Computed values

r²SCAN+rVV10 gives H3NO3W [P1, #1] a mass density of 5.30 g cm⁻³ and an atomisation energy per atom of 4.98 eV atom⁻¹. r²SCAN, of the electrons alone, at long wavelengths gives KP2S6Sb [P21, #4] an optical birefringence of 0.363 and an optical index n of 2.406. r²SCAN gives HfSnTi [P63/mmc, #194] a magnetic moment per atom of 0.0 μB/atom. r²SCAN gives BiK2ScTe4 [P2/m, #10] (remark: without LO-TO splitting) an ω_max(Γ) of 203 1/cm. GGA-PBEsol gives BeLi2Si [P63/mmc, #194] a phonon-limited resistivity along the most conductive direction at 300 K of 14.46 μΩ cm, an electrical resistivity anisotropy ratio (max/min) of 3.99, a phonon-limited electrical resistivity at 77 K from the Ziman formula of 1.13 μΩ cm, a temperature coefficient of the phonon-limited resistivity at 300 K of 0.481 % per K, a Drude transport lifetime τtr at T = 300 K of 29.8 fs and a plasma frequency (PBEsol) of 2.92 eV. r²SCAN, of the electrons alone, at long wavelengths gives Ba2Te4Zr [Pbam, #55] an optical birefringence of 0.432 and an optical index n of 2.884. r²SCAN+rVV10 gives O4Rb3Ta [I-42m, #121] a heat of formation of -2.4 eV atom⁻¹. full matrix elements in PBEsol, on HSE06's bands predicts that AlBe2LiTe4 [I-4, #82] (carriers: holes) has a full-matrix-element hole mobility of 180 cm2/V·s.